compound  symmetry  system  theory  remark  formation energy E_f [eV]
monoclinic Na₄MgSi₂Se₆  No. 5  neutral Se vacancy (V_Se) (site 1 of 3), 26-atom cell, from the pure elements  PET-OMat-S (machine-learned potential)  -  2.50
tetragonal Sr₂AgCu₃Sb₄  No. 115  neutral Sb vacancy (V_Sb) (site 1 of 3), 30-atom cell, from the pure elements  optB88-vdW  doubtful: it includes the strain energy of another functional's geometry  0.13